compound  symmetry  system  theory  surface energy per unit area [J/m²]
Ge2Sb2Te5  Cm  (010) surface, 6.0 Å film  DFT (PBEsol)  0.2
rhombohedral lanthanum oxyfluoride  -  (11-20) surface, 4.0 Å thick  DFT (PBEsol)  0.8